At the r²SCAN + SOC level, holes in SrGaGeH (space group P3m1) (remark: The undoped crystal's own electrons and holes change the coefficient by 10 μV/K or more up to 10¹⁸ per cm³ at 900 K, and the second set's often at heavier doping and lower temperature too. Those values hang on the gap, and on giving electrons and holes the same relaxation time. r2SCAN usually makes a gap too narrow. HSE06 gives these bands a gap of 0.97 eV) shows a Seebeck coefficient at 600 K (doping 1e+18 per cm³) of 524 μV/K, a Seebeck coefficient at 600 K (doping 1e+19 per cm³) of 332 μV/K, a Seebeck coefficient at 600 K (doping 1e+20 per cm³) of 165 μV/K and a Seebeck coefficient at 600 K (doping 1e+21 per cm³) of 65 μV/K.

According to r²SCAN+rVV10 and r²SCAN, InGa2As3 (space group #9) has a mean electronic permittivity of 12.02.